{"compound": "ordered HgGe0.5Si0.5As2", "space_group": "I-4, #82", "system": "wavelength: 633, thickness: 10", "method": "PBEsol", "remark": "only rough, in a semimetal", "ratio of the second-greatest to the greatest of the three principal plasma energies": 0.77}
{"compound": "Ga4Ni4Y3", "space_group": "Immm, #71", "method": "r2SCAN", "ratio of the second-greatest to the greatest of the three principal plasma energies": 0.77, "share of sunlight that a flat surface absorbs [%]": 39, "transmittance of daylight through a film 10 nm thick [%]": 31, "plasmonic quality −ε1/ε2 at 633 nm": 0.27, "reflectance at 633 nm [%]": 55, "contrast of the reflectance between polarisations at 633 nm [points]": 7}
{"compound": "Hf8ON2", "space_group": "C2/m, #12", "method": "r2SCAN", "ratio of the second-greatest to the greatest of the three principal plasma energies": 0.95, "share of sunlight that a flat surface absorbs [%]": 48, "transmittance of daylight through a film 10 nm thick [%]": 29, "plasmonic quality −ε1/ε2 at 633 nm": 0.00, "reflectance at 633 nm [%]": 47, "contrast of the reflectance between polarisations at 633 nm [points]": 8}
{"compound": "Y4BSe3", "space_group": "R-3m", "method": "r2SCAN", "ratio of the second-greatest to the greatest of the three principal plasma energies": 1, "share of sunlight that a flat surface absorbs [%]": 53, "transmittance of daylight through a film 10 nm thick [%]": 59, "plasmonic quality −ε1/ε2 at 633 nm": 0.20, "reflectance at 633 nm [%]": 40, "contrast of the reflectance between polarisations at 633 nm [points]": 14}
{"compound": "AgPd5Sc2", "space_group": "Pbam, #55", "method": "r2SCAN", "ratio of the second-greatest to the greatest of the three principal plasma energies": 1, "share of sunlight that a flat surface absorbs [%]": 45, "transmittance of daylight through a film 10 nm thick [%]": 10, "plasmonic quality −ε1/ε2 at 633 nm": 0.00, "reflectance at 633 nm [%]": 56, "contrast of the reflectance between polarisations at 633 nm [points]": 2}
{"compound": "NaIn2Ga", "space_group": "Pnma", "method": "r²SCAN+rVV10", "ratio of the second-greatest to the greatest of the three principal plasma energies": 0.91, "share of sunlight that a flat surface absorbs [%]": 32, "transmittance of daylight through a film 10 nm thick [%]": 12, "plasmonic quality −ε1/ε2 at 633 nm": 0.23, "reflectance at 633 nm [%]": 67, "contrast of the reflectance between polarisations at 633 nm [points]": 5}
{"compound": "ZnMg4Ca", "space_group": "Pmma, #51", "method": "r2SCAN", "ratio of the second-greatest to the greatest of the three principal plasma energies": 0.90, "share of sunlight that a flat surface absorbs [%]": 23, "transmittance of daylight through a film 10 nm thick [%]": 23, "plasmonic quality −ε1/ε2 at 300 nm": 1.79, "reflectance at 300 nm [%]": 70, "contrast of the reflectance between polarisations at 300 nm [points]": 5}
{"compound": "Ta8CN7", "space_group": "Fm-3m, #225", "method": "r2SCAN", "ratio of the second-greatest to the greatest of the three principal plasma energies": 1, "share of sunlight that a flat surface absorbs [%]": 12, "transmittance of daylight through a film 200 nm thick [%]": 0.00, "plasmonic quality −ε1/ε2 at 555 nm": 2.05, "reflectance at 555 nm [%]": 83, "contrast of the reflectance between polarisations at 555 nm [points]": 0}